Calculated properties

[r2SCAN+D4] lutetium(III) selenide (Lu2Se3) in R-3m: G = 18 GPa, Young's modulus = 44 GPa
[r2SCANh] LaAl2N3 in Cmc21: magnetic moment = 0.00 μB/atom
[r2SCAN+U, scaled to measurement] BiCaF4LaO2 in P3m1, ion: Mn2+: Mn²⁺ emission energy (r2SCAN+U) = 2.36 eV
[r2SCAN] La2CuAlO6 (lanthanum copper aluminum oxide) in P2_1/c: ρ_calc = 6.88 g/cm³, E_hull (compound itself excluded from the hull) = 19 meV atom⁻¹, cohesive energy = 6.15 eV per atom
[r2SCAN] Rb3Y18Sn4Se17 (rubidium yttrium tin selenide) in Cm: ρ_calc = 5.34 g/cm³, E_hull (compound itself excluded from the hull) = 15 meV atom⁻¹, cohesive energy = 4.97 eV per atom, Fermi-level density of states = 0.26 per eV per atom
[r2SCAN+U] Cr3VO6 (chromium vanadium oxide) in R-3, (11-26) slab: surface energy γ = 1.93 J/m^2
[r2SCAN] intermetallic Pt2AuAl in P4/mbm, (211) slab: surface energy γ = 1.61 J/m^2
[r2SCAN+rVV10] LiRaBiTe3 in Cmcm: volume per atom = 33.9 Å^3/atom